DFT results

r2SCAN meta-GGA run on cobalt beryllium boride Co₃Be₄B₂ (P-62m), (20-21) face, spin polarization neglected finished: surface formation energy = 2.46 J m-2